We ran rSCAN on a free-standing 2D crystal of SnGeSeTe (uniaxial strain ε_yy = +0.8%, y in-plane and ⊥ shortest lattice vector) (remark: doubtful) and found that its ionisation energy is 4.01 eV.
We ran mBJ on Ca2TiZrO6 (P4/mmm) (at 4 GPa) (remark: doubtful) and found that its direction-averaged hole mass m_h (harmonic mean) is 1.536 m_e.